First-principles data

r2SCAN ΔSCF on r2SCAN+rVV10 geometries gives a C atom (in C7H9Ru; bonded to 3 H and C) of the adsorbed product of the step O-H* + Ru(EtCp)2 → O-Ru(EtCp)* + EtCpH on HfO2(-111) (monoclinic, hydroxylated, 2.3 terminal OH nm⁻² + 2.3 bridging OH nm⁻²) (adsorbed at a surface density of 0.76 × 10¹⁴ per cm²) (remark: its lab check passed, but had no case like this; the product may have lower forms) a core-level C 1s binding energy (from the vacuum level of the adsorbate-free surface, calibrated to one measured line) of 289.83 eV.

HSE06 ΔSCF on r2SCAN+rVV10 geometries gives a C atom (in C11H13Hf; bonded to H, 2 C and Hf; one of 10 alike) of reacted HfCp2Me2 (split into C11H13Hf (on O) and CH3 (on Si)) on dried a-SiO2 slab with a free OH coverage of 1.4 nm⁻² and strained Si exposed at the surface (adsorbed at a surface density of 0.69 × 10¹⁴ per cm²) (remark: its lab check passed, but had no case like this; one small patch, and a learned potential made the glass; the surface is metastable, as it has a lower form; other products may be lower) a core-level C 1s binding energy (from the vacuum level of the adsorbate-free surface, calibrated to one measured line) of 290.32 eV.

RPBE ΔSCF on r2SCAN+rVV10 geometries gives a C atom (bonded to 3 H and C; 4.3 Å above the adsorbate-free surface's top heavy atom) of intact adsorbed tBuCOOH on bare TiN(100) (coverage 0.86 per nm²) (remark: its lab check passed, but had no case like this; at best metastable, as a reacted form is lower; the hole is probably overscreened in this small cell; a charge-transfer final state, so the main line may lie higher) a core-level C 1s binding energy (from the Fermi level, calibrated to one measured line) of 285.96 eV.

PBEsol ΔSCF on r2SCAN+rVV10 geometries predicts that a C atom (bonded to O and Mo, and to 3 Mo of the surface) of intact adsorbed Mo(CO)6 on Mo(110) with one threefold-site O atom per two top-layer Mo atoms (2×1 periodicity) (adsorbed at a surface density of 0.89 × 10¹⁴ per cm²) (remark: its lab check passed, but had no case like this; at best metastable, as a reacted form is lower) has a core-level C 1s binding energy (from the Fermi level, calibrated to one measured line) of 284.76 eV.